DFT results

Crystal; Space group; Case; Theory; Remark; Result; observed
ordered InP0.2As0.8; R3m; -; GFN1-xTB (tight binding); -; atomic volume 27.8 Å3/atom; -
zinc-blende CuCl; F-43m; started as zinc blende; PBEsol+D3(BJ); -; compression modulus 67 GPa; bulk modulus = 39.3 GPa (sphalerite)
InBi; Pmmn; (001) biaxial strain, ε = -1%; PET-OMAD-S (machine-learned potential); -; "strain energy 1.570 meV per atom; half-trace of the in-plane stress tensor (compression negative) -0.885 GPa"; -
SnBiSbTe4; R3m; -; LDA; without LO-TO splitting; highest phonon wavenumber at q = 0 (without LO–TO splitting) 160 1/cm; -
ordered PbSe0.5Te0.5; P3m1; -; revPBE; -; formation energy from the elements -0.40 eV/atom; -
ZnSiO3; Ibam; initially orthorhombic Ibam; r2SCAN; -; formation energy from the elements -2.44 eV/atom; ZnSiO3 (phase not stated): formation enthalpy = -294.6 kcal/mol (298 K)
AlBN2; P-4m2; (100) biaxial strain, ε = -2%; GW (G0W0 from PBE); -; computed VBM–CBM gap 4.25 eV; -
ScB7P8; Imm2; -; SevenNet-l3i5 (machine-learned potential); doubtful: it includes the strain energy of another functional's geometry; formation energy from the elements 0.24 eV/atom; -
alpha-quartz SiO2; P3121; ε_[0001] = +2%, uniaxial; PBEsol; -; "cell parameter a 4.953 Å; cell length c 5.562 Å; D_calc 2.534 g/cc; avg. NN distance r_NN 1.621 Å; min. Si–1NN distance 1.621 Å; largest Si–ligand distance in the first coordination shell 1.625 Å"; "unstrained SiO2 (α-quartz, P3121): a = 4.913, c = 5.405 Å; unstrained SiO2 (β-quartz (low-temperature, trigonal), P3121): density = 2.65 g/cm³ (298 K)"
Ag; -; -; SevenNet-0 (machine-learned potential); -; compression modulus 91 GPa; bulk modulus = 105 GPa (adiabatic)
CsCl-type CoAl; -; ε_[111] = +3%, uniaxial; PBEsol; -; "cell parameter a 2.841 Å; D_calc 6.228 g/cc; avg. NN distance r_NN 2.441 Å; min. Al–1NN distance 2.441 Å; largest Al–ligand distance in the first coordination shell 2.518 Å; average lateral strain -0.556 %"; "unstrained CoAl (B2, Pm-3m): density = 6.14 g/cm³ (from lattice parameters); unstrained CoAl (CsCl type, Pm-3m): a = 2.855 Å"
Ta2Ru2IrCo3; C2/m; (001) biaxial strain, ε = +0.75%; PBEsol; -; "electronic DOS in a window of about ±0.2 eV centered on the Fermi energy 0.997 states/eV per atom; strain energy 2.770 meV per atom; half-trace of the in-plane stress tensor (compression negative) 4.527 GPa"; -
TiPd2Ag; Fm-3m; -; PET-OMAD-S (machine-learned potential); -; formation energy from the elements -0.37 eV/atom; -
WMo3S2Se6; Cm; (100) biaxial strain, ε_∥ = -4.5%, ε_⊥ = 0; rev-vdW-DF2; -; computed lowest direct bandgap 1.030 eV; -
GdYFe2O6; Pmc21; -; PBE+U; -; magnetic moment 0.00 μB/atom; -
ordered Ge0.25Si0.75O2; P312; P312 configuration, 38% heteroatomic pairs; PBE; doubtful: it includes the strain energy of another functional's geometry; formation energy from the elements -2.46 eV/atom; -
ordered Cd0.5Zn0.5Se; Cm; (001) biaxial strain, ε = -0.8%; Stillinger-Weber (force field); -; "strain energy 1.158 meV per atom; half-trace of the in-plane stress tensor (compression negative) -0.930 GPa"; -
Hg3SSeTe; P3m1; -; PBE; doubtful; "shear modulus (VRH average) 11.66 GPa; VRH-averaged elastic modulus E 31.92 GPa; elastic tensor component C11 58.02 GPa; elastic tensor component C12 32.87 GPa; elastic tensor component C13 28.10 GPa; elastic tensor component C33 69.09 GPa"; -
ZrTi3NbN5; I4mm; (001) biaxial strain, ε = -1.2%; CHGNet 0.3.0 (machine-learned potential); -; "strain energy 3.011 meV per atom; half-trace of the in-plane stress tensor (compression negative) -4.178 GPa"; -
TaWS2Se2; P3m1; (0001) biaxial strain, ε = +1.2%; r2SCAN+D3(BJ); -; atomic volume 20.4 Å3/atom; -
MgLaLuO4; I4mm; at p = 12 GPa; HSE06@PBE; -; computed lowest direct bandgap 4.751 eV; -
ordered Si1.5Ge0.5C; I-4m2; -; PBEsol; -; "cell parameter a 3.261 Å; cell length c 14.80 Å; D_calc 3.817 g/cc; avg. NN distance r_NN 1.989 Å; min. Ge–1NN distance 2.317 Å; largest Ge–ligand distance in the first coordination shell 2.317 Å"; -
AlIn2N3; P-3m1; -; MACE-MPA-0 (machine-learned potential); -; "elastic tensor component C44 104.8 GPa; ν_VRH 0.279; longitudinal sound speed in the polycrystalline material 6.786 km s⁻¹; S-wave velocity of the polycrystalline material 3.757 km s⁻¹; θ_D^el 552.8 K"; -
BaAl2ZrO6; P4/mmm; -; r2SCAN; -; computed lowest direct bandgap 2.544 eV; -